First-principles data

Crystal, Space group, Case, Functional, Fluorine adsorption energy calculated with the HSE06 hybrid functional [eV]
BaSrHf2O6, Fm-3m, (110) surface, the study of adsorption in HSE06 (starting from r²SCAN's structures), 0.042